{"compound": "clean TiN(100) surface", "system": "Mo(C6H6)2 adsorbed on a full inhibitor layer of acetylacetone (enol) (bound by Hacac → C5H7O2* + ½ H2; 3.4 per nm²), 1.78 nm² slab cell, gas phase at 10 Pa", "method": "transition-state theory on optB88-vdW//r2SCAN+rVV10", "remark": "not checked against measurements; a structure isn't fully relaxed; its electronic state is in doubt; with estimated vibrations", "log10 of the equilibrium fractional coverage by the intact molecule, ignoring reactions (250 °C)": -6.2}
{"compound": "bare RuAl(110)", "system": "surface Ru atom (bonded to H, 6 Al and 4 Ru, and to C of the adsorbate; level with the adsorbate-free surface's top heavy atom) beside reacted Sn(NMe2)4 (split into C6H18N3Sn (on Al and Ru) and C2H6N (on Al and Ru)), coverage 1.00 per nm²", "method": "r2SCAN on r2SCAN+rVV10 geometries", "remark": "other products may be lower", "Bader charge of Ru (ground state) [e]": -1.63, "Bader charge of Ru (with the core hole, counting its charge) [e]": -1.50}
{"compound": "amorphous HfO2 with 6.7×10¹⁴ F atoms/cm²", "system": "reaction Hf* + 4 F* + 3 H2(g) → Hf vacancy + HfH3F(g) + 3 HF(g) at a top Hf atom (originally bonded to 5 F and 1 O), surface area of 1.19 nm² per cell", "method": "rev-vdW-DF2//r2SCAN+rVV10", "remark": "r2SCAN+rVV10 missed its lab check on which materials etch; one patch of a glass that a learned potential made; the surface is metastable, as it has a lower form", "overall reaction energy per atom removed [eV]": 10.23}
{"compound": "Mo(110), with half a layer of O in threefold hollows (2×1)", "system": "surface Mo atom (bonded to O and 10 Mo, and to C and Zn of the adsorbate; 1.0 Å below the adsorbate-free surface's top heavy atom) beside intact adsorbed ZnEt2, coverage 0.89 per nm²", "method": "r2SCAN+rVV10", "remark": "at best metastable, as a reacted form is lower", "bond length Mo-O [Å]": 2.09, "shortest bond length Mo-Mo [Å]": 2.61, "longest bond length Mo-Mo [Å]": 3.33, "bond length Mo-C (to the adsorbate) [Å]": 2.56, "bond length Mo-Zn (to the adsorbate) [Å]": 2.83}
{"compound": "amorphous GeSe2", "system": "reaction Se-Se + HF → Se-F + H-Se of one molecule with one Se-Se bond, at one 2.31 Å bond picked as typical, with the attacked Se bonded to 1 Se and 1 Ge, and the leaving Se to 1 Se and 1 Ge at an angle of 100° to the bond, with the molecule beside it, before it reacts", "method": "r2SCAN+rVV10", "remark": "a learned potential made the glass", "distance from the attacked Se to the leaving Se [Å]": 2.31, "distance from the attacked Se to the molecule's F [Å]": 5.13, "distance from the molecule's F to the transferred H [Å]": 0.95, "distance from the leaving Se to the transferred H [Å]": 5.04}
{"compound": "(10-10)-oriented LaCl3 surface", "system": "reaction LaH2* + Cl* + H2(g) → LaH3* + HCl(g) at a top La atom (originally bonded to 8 Cl), surface area of 1.96 nm² per cell", "method": "HSE06-D3(BJ)//r2SCAN+rVV10", "remark": "not checked against measurements", "reaction energy of the ligand's uptake [eV]": 2.18}
{"compound": "atomic Br adsorbed on Si-terminated C49-TiSi2(021) (axes a < c < b)", "method": "RPBE//rev-vdW-DF2", "remark": "the same calculation in rev-vdW-DF2 missed its lab check on binding energies", "harmonic free energy of adsorption at 10 Pa (200 °C) [eV]": -1.72, "harmonic free energy of adsorption at 10 Pa (300 °C) [eV]": -1.51, "harmonic free energy of adsorption at 10 Pa (400 °C) [eV]": -1.30}
{"compound": "an isolated pair of neutral Ge and As atoms", "system": "lowest electronic state found, classical scattering by the repulsive part of the potential, by centre-of-mass energy", "method": "scalar-relativistic r2SCAN", "remark": "not checked against measurements", "momentum-transfer cross section (at 100 eV) [Å²]": 3.79, "momentum-transfer cross section (at 300 eV) [Å²]": 2.38, "momentum-transfer cross section (at 1000 eV) [Å²]": 1.35, "momentum-transfer cross section (at 3000 eV) [Å²]": 0.694}